PBE+D3(BJ) run on HfSn3Se8 (#8) finished: avg. distance from Se to its 3 NNs = 2.720 Å
r²SCAN run on Cs2AgAuO2 (#38), 2:2 superlattice finished: avg. distance from Ag to its 2 NNs = 2.060 Å
rev-vdW-DF2 run on SnSb2Te4, 2D sheet, bilayer, parallel stacking, Te above subsurface Te finished: electron affinity = 4.53 eV
r2SCAN+D3(BJ) run on CuI, sheet, two layers, parallel, I over I finished: IP = 4.94 eV
GGA-PBE run on W2CrMoN4 (#164), 1:1 superlattice (remark: doubtful: it includes the strain energy of another functional's geometry) finished: formation energy = -0.36 eV/atom
PET-OMat-S+D3(BJ) (machine-learned potential) run on MgSn2I3Br3 (#162), 2:2 superlattice finished: V/N = 34.5 A^3/atom
GGA-PBEsol run on cubic CsGeBr3 (#221) finished: V/N = 32.6 A^3/atom
GGA-PBEsol run on Rb4KNaAu2O2 (#123), 1:1 superlattice finished: CBM effective mass = 0.33 m0
GGA-PBEsol run on Ti4Al2BiSb (#47), 1:1 superlattice (remark: doubtful: it includes the strain energy of another functional's geometry) finished: formation energy = -0.22 eV/atom
GGA-PBEsol run on IrPt (#164), 4:4 superlattice finished: DOS within ~0.4 eV of E_F = 1.391 states/eV per atom
SevenNet-l3i5 (machine-learned potential) run on TiClF (#194) finished: V/N = 19.9 A^3/atom
MACE-MPA-0 (machine-learned potential) run on Ag2TaNbO6 (#148), 1:1 superlattice finished: formation energy = -2.04 eV/atom